First-principles data

In4Te3 [Pnnm], point defect C_{i} by the study of a defect (r²SCAN+rVV10, against HSE06's band edges) → defect's formation energy in mid-gap, under the growth that favours it 3.92 eV, interstitial's formation energy in mid-gap, from its element 3.92 eV
MoBi2O6 [Pca21], point defect Sb_{Mo} by the study of a defect (r²SCAN, against HSE06's band edges, with one trapped carrier's self-interaction removed) → defect's formation energy in mid-gap, under the growth that favours it 0.84 eV
Ba5Ge2N6 [C2/c], point defect Sb_{Ge} by the study of a defect (r²SCAN, against HSE06's band edges) → defect's formation energy in mid-gap, under the growth that favours it 2.99 eV, defect's formation energy in mid-gap on its cheapest site, under the growth that favours it 2.99 eV
BeCd3O4 [Pmn21], point defect Ag_{Cd} by the study of a defect (r²SCAN, against HSE06's band edges) → defect's formation energy in mid-gap, under the growth that favours it 1.41 eV, defect's formation energy in mid-gap on its cheapest site, under the growth that favours it 1.36 eV
TiMgN2 [R-3m], vanadium atom occupying a titanium lattice site by the study of a defect (r²SCAN, against HSE06's band edges) → defect's formation energy in mid-gap, under the growth that favours it -0.06 eV
Sn2Cs2ICl5 [Amm2], point defect Na_{Sn} by the study of a defect (r²SCAN+rVV10, against HSE06's band edges) → defect's formation energy in mid-gap, under the growth that favours it -0.75 eV, defect's formation energy in mid-gap on its cheapest site, under the growth that favours it -0.75 eV
chalcopyrite MgGeSb2, point defect Ga_{Ge} by the study of a defect (r²SCAN+rVV10, against HSE06's band edges) → defect's formation energy in mid-gap, under the growth that favours it -0.07 eV
arsenopyrite-type IrN2, point defect Al_{i} by the study of a defect (r²SCAN, against HSE06's band edges) → defect's formation energy in mid-gap, under the growth that favours it 7.80 eV, interstitial's formation energy in mid-gap, from its element 4.54 eV